monoclinic HfO$_2$, Ca–Ca defect pair (Ca$_{Hf}$–Ca$_{Hf}$); PBE0 (remark: the host may rearrange around Ca_Hf–Ca_Hf(0); the host may rearrange around Ca_Hf(0)); binding energy (positive if they attract) (Ca_Hf(0) + Ca_Hf(0) → Ca_Hf–Ca_Hf(0)) 0.36 eV